Compound; Space group; Case; Method; Remark; Result; measured
orthorhombic Sr2ScGaO5; -; (110) surface plane, terminated by half a plane of Sc, with SrO beneath, from the bulk band edges; r2SCAN; -; EA 0.24 eV; -
ordered Cd0.5Zn0.5Se; I-42d; substitutional N on the Se site, growth conditions most conducive to defect formation; r²SCAN+rVV10 with HSE06 band edges; -; "defect formation energy ΔHD,q (q = +1, EF = EV) 3.44 eV; defect formation energy ΔHD,q (q = 0, EF = EV) 3.26 eV; defect formation energy ΔHD,q (q = -1, EF = EV) 3.33 eV"; -
Ga2SiSe; I-42d; H interstitial, growth conditions most conducive to defect formation; r²SCAN with HSE06 band edges; -; formation energy (EF = Eg/2) 1.63 eV; -
SrCuInS3; P21/m; vacant In site, growth conditions most conducive to defect formation; r²SCAN with HSE06 band edges; -; formation energy (EF = Eg/2) 0.86 eV; -
SiO2; Cc; (010) surface plane, O-terminated, with Si beneath, from the bulk band edges; HSE06; -; EA 2.91 eV; SiO2 (amorphous): electron affinity = 0.9 eV (300 K, approximate)
Sr2ZnN2; I4/mmm; substitutional Mn on the Zn site; r²SCAN with HSE06 band edges; -; "N_unpaired (q = +1) 2; N_unpaired (q = -1) 4"; -
RbBi5Te8; C2/m; vacant Bi site, atomic position 4i: 0.2, 0, 0.85; r²SCAN+rVV10 with HSE06 band edges; further charges may be stable; "(+1/+3) thermodynamic transition level above the valence band edge 0.15 eV; (+1/+3) thermodynamic transition level below the conduction band edge 1.03 eV; (-1/+1) thermodynamic transition level above the valence band edge 0.45 eV; (-1/+1) thermodynamic transition level below the conduction band edge 0.73 eV; (-3/-1) thermodynamic transition level above the valence band edge 0.49 eV; (-3/-1) thermodynamic transition level below the conduction band edge 0.69 eV"; -
cubic La2O3; Ia-3; substitutional Hf on the La site, Wyckoff site 8a, (x, y, z) = (0, 0, 0), atomic chemical potentials minimizing the defect formation energy; r²SCAN with HSE06 band edges; further charges may be stable; formation energy (EF = Eg/2) -1.06 eV; -
CaBi2O4; C2/m; substitutional F on the O site, atomic position 4i: 0.37, 0, 0.04; HSE06; further charges may be stable; "(0/+1) thermodynamic transition level above the valence band edge 2.90 eV; (0/+1) thermodynamic transition level below the conduction band edge 0.02 eV"; -
Na3In2(PO4)3; C2/c; (010) surface plane, terminated by half a plane of Na2O4, with Na beneath, from the bulk band edges; HSE06; -; EA 2.63 eV; -
3C-SiC; -; Va_C-mediated B_C diffusion, singly positive; CCSD(T) embedded in RPA+; "The region's orbitals weren't clearly set apart from the rest in both structures, so the two regions may not be alike; this method missed its lab check"; E_mig for diffusion in three dimensions 5.49 eV; -
ZnSe1−xOx (x = 0.036); P63mc; statistically disordered mixed crystal; r2SCAN; -; formation energy from the elements -0.86 eV/atom; -
YAG (Y3Al5O12); -; substitutional Ta on the Al site, 16a position with (x, y, z) = (0, 0, 0); DD-RSH-CAM; further charges may be stable; "(+1/+2) thermodynamic transition level above the valence band edge 5.58 eV; (+1/+2) thermodynamic transition level below the conduction band edge 2.57 eV; (0/+1) thermodynamic transition level above the valence band edge 6.60 eV; (0/+1) thermodynamic transition level below the conduction band edge 1.55 eV; (-2/0) thermodynamic transition level above the valence band edge 7.40 eV; (-2/0) thermodynamic transition level below the conduction band edge 0.74 eV"; -
Hg2BeTe3; Cmc21; (010) surface plane, Te-terminated, with Be beneath, from the bulk band edges; r²SCAN+rVV10; -; ionization potential 5.15 eV; -
ordered Ga1.5Al0.5O3; P-1; (010) surface plane, terminated by 2 O, with GaAlO2 beneath, from the bulk band edges; r2SCAN; -; ionization potential 7.13 eV; -
KNa2BN2; I4/mmm; (110) surface plane, terminated by half a plane of Na, with KBN2 beneath, from the bulk band edges; HSE06; -; EA -0.76 eV; -